crystal & system & theory & remark & result \\
\hline
an O vacancy with added S near the interface of amorphous Al2O3 on amorphous InGa3Zn2O8 & 0.3 Å into the amorphous InGa3Zn2O8 from interface 1 & HISS & one site in one model; includes a wider rearrangement of the stack; a lower structure may be missing; the passivant doesn't stay bonded at the defect; an unsure charge correction; its depth differs with its charge; not checked against measurements & reaction energy of passivation against elemental orthorhombic S$_{8}$ (negative if exothermic), E$_{F}$ at gap center of a-InGa$_{3}$Zn$_{2}$O$_{8}$ -1.60 eV; passivation reaction energy (negative if exothermic) from H$_{2}$S, releasing H$_{2}$, Fermi level at mid-gap of amorphous InGa$_{3}$Zn$_{2}$O$_{8}$ -1.10 eV \\
an O vacancy with added S near the interface of amorphous SiO2 on amorphous InGaZnO4 & 5.6 Å into the amorphous SiO2 from interface 1 & DFT-HSE06 & one site in one model; a lower state of another sort isn't counted; not checked against measurements & reaction energy of passivation against elemental orthorhombic S$_{8}$ (negative if exothermic), E$_{F}$ at gap center of a-InGaZnO$_{4}$ 1.47 eV; passivation reaction energy (negative if exothermic) from H$_{2}$S, releasing H$_{2}$, Fermi level at mid-gap of amorphous InGaZnO$_{4}$ 1.90 eV \\
C dangling bond with three Si neighbors and an added S atom near the polar 4H-SiC/SiO$_{2}$ interface & interface 2 (SiO$_{2}$ on the carbon face, (000-1), of 4H-SiC), 1.0 Å into the 4H-SiC & DFT-r2SCAN & one site in one model; the site was built around H, so may be tight; a lower structure may be missing; not checked against measurements & passivation reaction energy (negative if exothermic) exchanging atoms with orthorhombic S8 (Fermi level at mid-gap of 4H-SiC) 1.01 eV; passivation reaction energy (negative if exothermic) from H2S, releasing H2 (Fermi level at mid-gap of 4H-SiC) 1.29 eV \\
V_O + S near the Al$_{2}$O$_{3}$/GaN(0001) interface & GaN(0001)/a-Al$_{2}$O$_{3}$, Ga face, interface 1, distance 0.8 Å into a-Al$_{2}$O$_{3}$ & HISS & one site in one model; a lower structure may be missing; not checked against measurements & passivation reaction energy (negative if exothermic) exchanging atoms with orthorhombic S8 (Fermi level at mid-gap of GaN) -1.03 eV; passivation reaction energy (negative if exothermic) from H2S, releasing H2 (Fermi level at mid-gap of GaN) -0.54 eV \\